Computed values

Q: What does r²SCAN give for La3Th3PaO13 (R3)?
A: The ρ is 8.25 g/cm^3, the energy relative to competing phases is 8 meV per atom and the cohesive energy of the solid is 7.64 eV atom⁻¹.

Q: What does r²SCAN give for Mo2SiO5 (#12)?
A: The ρ is 5.20 g/cm^3, the energy relative to competing phases is 99 meV per atom and the cohesive energy of the solid is 5.99 eV atom⁻¹.

Task: estimate the r2SCAN+rVV10 result for Ge3S5 (P21/c).
Answer: ρ 3.27 g/cm^3, energy relative to competing phases 0 meV per atom and cohesive energy of the solid 3.82 eV atom⁻¹

Task: estimate the r2SCAN+rVV10 result for Sb3Te7 (C2).
Answer: ρ 6.36 g/cm^3, energy relative to competing phases 2 meV per atom and cohesive energy of the solid 2.69 eV atom⁻¹

Task: estimate the r2SCAN+rVV10 result for Hg4InSbSe4 (R3m).
Answer: ρ 7.46 g/cm^3, energy relative to competing phases 81 meV per atom, cohesive energy of the solid 2.14 eV atom⁻¹ and D(E_F) 0.05 per eV per atom

Q: What does r²SCAN give for ZrO2 (P63/mmc)?
A: The ρ is 6.50 g/cm^3, the energy relative to competing phases is 577 meV per atom and the cohesive energy of the solid is 6.96 eV atom⁻¹.
Measurements on ZrO2 (phase not stated) find a density of 5.76 g/cm³ and a cohesive energy of 7.6 eV per atom.

Q: What does rev-vdW-DF2 give for rhombohedral Bi2Se3?
A: The ρ is 7.47 g/cm^3 and the energy relative to competing phases is -68 meV per atom.
In the lab, it shows a density of 7.27 g/cm³ (solid at its melting point).

Q: What does r²SCAN give for Mn3ReO8 (P-3m1)?
A: The ρ is 6.42 g/cm^3, the energy relative to competing phases is 62 meV per atom and the cohesive energy of the solid is 5.23 eV atom⁻¹.

Q: What does r²SCAN give for BaCaPtAs2 (#36)?
A: The ρ is 6.76 g/cm^3, the energy relative to competing phases is 12 meV per atom and the cohesive energy of the solid is 4.31 eV atom⁻¹.

Q: What does r²SCAN give for SrAg3GaSe4 (I222)?
A: The ρ is 6.24 g/cm^3, the energy relative to competing phases is 38 meV per atom, the cohesive energy of the solid is 3.37 eV atom⁻¹ and the D(E_F) is 0.01 per eV per atom.

Q: What does r2SCAN+rVV10 give for BiGeNbSe6 (#2)?
A: The ρ is 5.90 g/cm^3, the energy relative to competing phases is 18 meV per atom, the cohesive energy of the solid is 3.84 eV atom⁻¹ and the D(E_F) is 0.06 per eV per atom.

Task: estimate the r²SCAN result for Sr3Sn (#221).
Answer: ρ 4.15 g/cm^3, energy relative to competing phases 119 meV per atom, cohesive energy of the solid 2.61 eV atom⁻¹ and D(E_F) 0.20 per eV per atom